Simulation summary

We ran rev-vdW-DF2 on an ordered monolayer of the amine C4H11N (R-NH2 → RNH2*, R = butyl) on clean rutile SnO₂ (110) surface (3.11 molecules per nm², 2 per cell) (remark: this kind of calculation missed its lab check; sensitive to the slab's thickness; such tilts were far too large) and found that its tail tilt ⟨θ⟩ from the surface normal is 63.5 °.

When an ordered monolayer of the carboxylic acid C11H5F17O2 (R-COOH → RCOO* + ½ H2, R = 1H,1H,2H,2H-perfluorodecyl) on pristine RuAl(110) (3.19 molecules per nm², 2 per cell) is calculated with rev-vdW-DF2 (remark: this kind of calculation missed its lab check; r2SCAN+rVV10's magnetism here may be an artefact; such tilts were far too large), the tail tilt ⟨θ⟩ from the surface normal is 36 °.

When an ordered monolayer of the amine C8H19N (R-NH2 → RNH2*, R = octyl) on bare β-Mo₂N(001) (3.69 molecules per nm², 2 per cell) is calculated with rev-vdW-DF2 (remark: this kind of calculation missed its lab check; r2SCAN+rVV10's magnetism here may be an artefact; such tilts were far too large), the tail tilt ⟨θ⟩ from the surface normal is 53 °.

We ran rev-vdW-DF2 on an ordered monolayer of the thiol C6HF5S (R-SH → RS* + ½ H2, R = pentafluorophenyl) on bare Ni(111) (3.21 molecules per nm², 2 per cell) (remark: this kind of calculation missed its lab check; such tilts were far too large) and found that its tail tilt ⟨θ⟩ from the surface normal is 44 °.

When an ordered monolayer of the amine C8H19N (R-NH2 → RNH2*, R = octyl) on bare Ag(111) (3.97 molecules per nm², 2 per cell) is calculated with rev-vdW-DF2 (remark: this kind of calculation missed its lab check; such tilts were far too large; not every molecule is bonded to the surface), the tail tilt ⟨θ⟩ from the surface normal is 44.5 °.

When an ordered monolayer of the carboxylic acid C12H25NO2 (R-COOH → RCOO* + H*, R = 11-aminoundecyl, H* on a surface anion) on TiO₂ (anatase, (101) surface, no adsorbates) (3.45 molecules per nm², 2 per cell) is calculated with rev-vdW-DF2 (remark: this kind of calculation missed its lab check; such tilts were far too large), the tail tilt ⟨θ⟩ from the surface normal is 50.5 °.

We ran rev-vdW-DF2 on an ordered monolayer of the phosphonic acid C12H24F3O3P (R-PO(OH)2 → RPO3H* + ½ H2, R = 12,12,12-trifluorododecyl) on bare NiAl(110) (3.46 molecules per nm², 2 per cell) (remark: this kind of calculation missed its lab check; such tilts were far too large) and found that its tail tilt ⟨θ⟩ from the surface normal is 49.5 °.

When an ordered monolayer of the phosphonic acid C11H26NO3P (R-PO(OH)2 → RPO3H* + ½ H2, R = 11-aminoundecyl) on bare Ta(110) surface (5.21 molecules per nm², 2 per cell) is calculated with rev-vdW-DF2 (remark: this kind of calculation missed its lab check; such tilts were far too large), the tail tilt ⟨θ⟩ from the surface normal is 26 °.

When an ordered monolayer of the thiol C11H22S (R-SH → RS* + H*, R = undec-10-enyl, H* on a surface anion) on clean wurtzite ZnO(101̄0) slab (3.98 molecules per nm², 2 per cell) is calculated with rev-vdW-DF2 (remark: this kind of calculation missed its lab check; such tilts were far too large), the tail tilt ⟨θ⟩ from the surface normal is 45 °.

We ran rev-vdW-DF2 on an ordered monolayer of the sulfonic acid C18H38O3S (R-SO3H → RSO3* + H*, R = octadecyl, H* on a surface anion) on (001) face of bare monoclinic ZrO₂ (2.48 molecules per nm², 2 per cell) (remark: this kind of calculation missed its lab check; such tilts were far too large; includes a rearrangement of the surface) and found that its tail tilt ⟨θ⟩ from the surface normal is 62.5 °.

When an ordered monolayer of the carboxylic acid C7H6O2 (R-COOH → RCOO* + H*, R = phenyl, H* on a surface anion) on bare MgO(100) (4.55 molecules per nm², 2 per cell) is calculated with rev-vdW-DF2 (remark: this kind of calculation missed its lab check; such tilts were far too large), the tail tilt ⟨θ⟩ from the surface normal is 11 °.

We ran rev-vdW-DF2 on an ordered monolayer of the amine C8H19N (R-NH2 → RNH2*, R = octyl) on bare Al(111) surface (4.15 molecules per nm², 2 per cell) (remark: this kind of calculation missed its lab check; such tilts were far too large) and found that its tail tilt ⟨θ⟩ from the surface normal is 42.5 °.